DFT results

With CCSD(T)//PBE0-D3(BJ), we obtain for the gas-phase reaction PCl2(SMe) → PCl2 + SMe (remark: not checked against measurements) a BDE_298 of 255.7 kJ/mol.

With CCSD(T)//PBE0-D3(BJ), we obtain for the gas-phase reaction Li(acac) → Li + acac (acac: acetylacetonato) (remark: not checked against measurements) a BDE_298 of 481.1 kJ/mol.

With ωB97M-V//PBE0-D3(BJ), we obtain for the gas-phase reaction Sn(NiPr2)4 → Sn(NiPr2)3 + NiPr2 (remark: not checked against measurements) a BDE_298 of 209.1 kJ/mol, a ΔrG (298 K, 1 bar) of 135 kJ/mol, a ΔrG (500 K, 1 bar) of 86 kJ/mol and a ΔrG (700 K, 1 bar) of 39 kJ/mol.

Calculations on the gas-phase reaction ClF3 → ClF2 + F with ωB97M(2)//PBE0-D3(BJ) (remark: not checked against measurements) yield a BDE_298 of 190.1 kJ/mol.

Calculations on the gas-phase reaction Hf(SiH3)(OMe)3 → Hf(SiH3)(OMe)2 + OMe with PBE0-D3(BJ) (remark: not checked against measurements) yield a BDE_298 of 499.6 kJ/mol and a reaction entropy at a temperature of 298 K and a pressure of 1 bar of 181 J/(mol K).

With PBE0-D3(BJ), we obtain for the gas-phase reaction TiMeCl3 → TiMeCl2 + Cl a BDE_298 of 405.6 kJ/mol and a reaction entropy at a temperature of 298 K and a pressure of 1 bar of 152 J/(mol K).

Calculations on the gas-phase reaction RuCpH(CO)2 → RuH(CO)2 + Cp with r²SCAN-D4//PBE0-D3(BJ) (remark: not checked against measurements) yield a BDE_298 of 442.0 kJ/mol.

Calculations on the gas-phase reaction InH3(PH3) → InH3 + PH3 with PBE0-D3(BJ) (remark: this method missed its lab check) yield a BDE_298 of 44.5 kJ/mol and a reaction entropy at a temperature of 298 K and a pressure of 1 bar of 115 J/(mol K).